Computed values

At the r2SCAN+rVV10 level, a neutral Zn vacancy in Ag2ZnSnTeS3 [Cm] shows a M_tot(with vacancy) − M_tot(pristine) of 0.00 μ_B.

According to r2SCAN, the (001) Ti7Zn16PbO32 surface [C2/m] (remark: may be polar) has a surface energy σ of 1.1 J/m^2.

According to the study of doping limits (r2SCAN+rVV10, against HSE06's band edges), In4GeAs2S [I-4] has a Fermi-level limit for hole doping, measured upward from the top of the valence band of 0.62 eV and an n-type pinning energy below the CBM of -0.332 eV.

According to HSE06, rubidium ferrate (Rb2FeO4) [Pnma] has a computed bandgap of 3.6 eV.

According to HSE06, HfCu4Te4 [P-43m] has a computed bandgap of 2.2 eV.

At the PBE0 level, CuYOSe [P4/nmm] shows an E_f of -2.2 eV atom⁻¹.

At the r2SCAN level, SnZnRb2Te4 [I-42m] shows a high-frequency dielectric constant ε∞ (r2SCAN) of 6.22.

At the r2SCAN level, Pt3Gd [Pm-3m] shows a net spin moment of 0.0 μB per atom.

At the r2SCAN level, SrCaMgTeO6 [Pc] shows a calculated density of 5.15 g/cm3, an E_compound − E_competing phases of 14 meV/atom and a cohesive energy of 5.03 eV atom⁻¹.

According to r2SCAN, the (230) facet of lithium thioantimonate (Li3SbS4) [Pmn21] has a surface energy σ of 0.3 J/m^2.

According to r2SCAN, Nb5TiC6 [C2/m] has an elastic shear modulus of 214 GPa and an E-modulus of 519 GPa.

At the r2SCAN level, Sc2Si3 [P-1] shows a net spin moment of 0.0 μB per atom.